* FeRh₃Al₂ (P4/mmm): DFT-PBEsol (remark: without LO-TO splitting) maximum zone-center phonon frequency (no LO-TO splitting) 383 cm⁻¹